Calculated properties

CdPbF₆ in R3̄, under biaxial strain of +1.5% in the (0001) plane | OFR2 | calculated lowest direct bandgap: 2.438 eV
CaIr₂Al₃ in P4/mmm | HSE | wavenumber of the lowest-lying optical phonon at the Brillouin zone centre (negative if imaginary): 79.41 cm^-1
AlP in P4₂/mnm, under biaxial strain of -1.5% in the (100) plane | GGA-PBEsol | elastic strain energy: 2.892 meV/atom | avg. in-plane stress (+ = tension): -1.369 GPa
BeZnGe₂As₄ in I4̄, strained +4.5% in shear between [100] and [001] | DD-RSH-CAM | calculated lowest direct bandgap: 1.331 eV
TaPt₂ in Cmcm | GGA-PBEsol (remark: without LO-TO splitting) | highest optical phonon frequency at Γ: 180 cm^-1
Ba₄PCl₅ in Immm | vdW-DF-C09 (remark: doubtful) | effective mass of electrons: 0.48 m_e
HfZrSnS₆ in Cm | r2SCAN+rVV10 | hole eff. mass (directional harmonic avg.): 0.899 m_e | ω_max(Γ) of the simulation cell: 336.9 cm^-1 | enthalpy of mixing ΔH_mix from the C2/m end members Zr₂SnS₆ and Hf₂SnS₆: 0.227 meV/atom
2H delafossite YCuO₂, under biaxial strain of -1% in the (0001) plane | GGA-PBEsol (remark: without LO-TO splitting) | highest optical phonon frequency at Γ: 731 cm^-1